DFT results

With r2SCAN with semicore states, we obtain for a Zn atom (bonded to 4 O at 1.96 to 2.13 Å) in a-InGaZnO4 obtained at a quenching rate of 3 K ps⁻¹ (defect-free, quenched sample 3) (remark: such values missed their lab check; a learned potential made the glass) a ⁶⁷Zn C_Q of 28.2 MHz.